First-principles data

Cu2Al3 (space group P-3m1)
functional: DFT (r2SCAN)
remark: not checked against measurements
Al s contribution to the projected density of states at the Fermi level: 12 %
Al p contribution to the projected density of states at the Fermi level: 63 %
Al-d fraction of the projected DOS at the Fermi energy: 1 %
Cu s contribution to the projected density of states at the Fermi level: 4 %
Cu p contribution to the projected density of states at the Fermi level: 8 %
Cu-d fraction of the projected DOS at the Fermi energy: 12 %

C49 TiSi2 (space group Cmcm)
functional: DFT (r2SCAN)
remark: not checked against measurements
Ti p contribution to the projected density of states at the Fermi level: 1 %
Ti-d fraction of the projected DOS at the Fermi energy: 72 %
Si s contribution to the projected density of states at the Fermi level: 3 %
Si p contribution to the projected density of states at the Fermi level: 21 %
Si-d fraction of the projected DOS at the Fermi energy: 4 %

NbRh3 (space group P63/mmc)
functional: DFT (r2SCAN)
remark: not checked against measurements
Nb s contribution to the projected density of states at the Fermi level: 2 %
Nb p contribution to the projected density of states at the Fermi level: 1 %
Nb-d fraction of the projected DOS at the Fermi energy: 13 %
Rh s contribution to the projected density of states at the Fermi level: 5 %
Rh p contribution to the projected density of states at the Fermi level: 4 %
Rh-d fraction of the projected DOS at the Fermi energy: 75 %

ZrNi2Al5 (space group I4/mmm)
functional: DFT (r2SCAN)
remark: not checked against measurements
Al-d fraction of the projected DOS at the Fermi energy: 1 %